DFT results

Within rev-vdW-DF2//r²SCAN+rVV10, the reaction O(g) → O(surface) on initially bare CoSi2(111), ending in a Si-Co-Si trilayer, after adsorbing 0.9 O per nm² (1.10 nm² cell) (remark: not checked against measurements) is found to have a mean reaction energy between zero coverage and this coverage of -5.67 eV. Within r²SCAN+rVV10, the reaction H2O(g) → O(surface) + H2(g) on O adsorbed on clean Rh(111), coverage 24.1 nm⁻² (0.75 nm² surface cell) (remark: this method missed its lab check; a rebuilt layer, which a real surface needn't reach; r2SCAN+rVV10's magnetism here may be an artefact) is found to have a mean reaction energy between zero coverage and this coverage of 1.07 eV. Within rev-vdW-DF2//r²SCAN+rVV10, the reaction HCl(g) → Cl(surface) + 1/2 H2(g) on initially bare diamond(100), with symmetric dimers (2×1), after adsorbing 15.8 Cl per nm² (1.01 nm² cell) (remark: r2SCAN+rVV10 missed its lab check on metals; a rebuilt layer, which a real surface needn't reach; r2SCAN+rVV10's magnetism here may be an artefact) is found to have a mean reaction energy between zero coverage and this coverage of -0.05 eV. Within rev-vdW-DF2//r²SCAN+rVV10, the reaction 1/2 H2(g) → H(surface) on H adsorbed on clean Mo(100), coverage 5.1 nm⁻² (0.79 nm² surface cell) (remark: r2SCAN+rVV10 missed its lab check; a rebuilt layer, which a real surface needn't reach; r2SCAN+rVV10's magnetism here may be an artefact) is found to have a mean reaction energy between zero coverage and this coverage of -0.66 eV and a coverage-averaged reaction energy, 2.5 nm⁻² → this coverage of -0.58 eV. Within rev-vdW-DF2//r²SCAN+rVV10, the reaction H(g) → H(surface) on β-Si₃N₄(10-10) after adsorption of 1.5 hydrogen atoms per nm² on the clean surface (1.32 nm² surface cell) (remark: not checked against measurements) is found to have a mean reaction energy between zero coverage and this coverage of -3.95 eV. The reaction HF(g) → HF(surface, split or whole) on rearranged amorphous SiO₂ with free OH groups after adsorption of 0.7 HF/nm² (1.45 nm² surface cell) was studied in rev-vdW-DF2//r²SCAN+rVV10 (remark: not checked against measurements; a rebuilt layer, which a real surface needn't reach; its edge-sharing tetrahedra may be unusually reactive; one patch of a glass that a learned potential made), where its mean reaction energy between zero coverage and this coverage equals -2.37 eV. The reaction OH(surface) + HCl(g) → Cl(surface) + H2O(g) on hydroxylated, reconstructed SrO-terminated (001) surface of tetragonal SrTiO₃, with OH bridging two Sr and lattice OH, after replacing 5.0 OH per nm² by Cl (1.21 nm² surface cell) was studied in rev-vdW-DF2//r²SCAN+rVV10 (remark: not checked against measurements; a rebuilt layer, which a real surface needn't reach), where its mean reaction energy between zero coverage and this coverage equals -0.73 eV and its coverage-averaged reaction energy, 3.3 nm⁻² → this coverage equals -0.44 eV. The reaction 1/2 I2(g) → I(surface) on Si(111)(2×2) + 2.6 I/nm², adsorbed on the bare adatom–rest-atom surface (1.53 nm² surface cell) was studied in rev-vdW-DF2//r²SCAN+rVV10 (remark: r2SCAN+rVV10 missed its lab check on metals; a rebuilt layer, which a real surface needn't reach), where its mean reaction energy between zero coverage and this coverage equals -1.89 eV and its coverage-averaged reaction energy, 1.3 nm⁻² → this coverage equals -1.85 eV.